Calculated properties

Within rev-vdW-DF2, the reaction Ru(dmbd)(CO)3* → Ru(CH3C(CH)C(CH2)CH3)(CO)3* + H* on Ru(0001) precovered with 10.1 H per nm² (1.59 nm² cell, dmbd: 2,3-dimethylbutadiene) (remark: the search may have missed a lower arrangement of the layer) is found to have a transition-state C–H bond length for the bond being broken of 1.59 angstrom, a magnitude of the imaginary frequency at the transition state in the rigid-slab approximation of 879 cm^-1, a Bader charge on the adsorbate in the transition state (net) of -0.86 e and a ZPVE correction to the forward barrier height of -0.17 eV.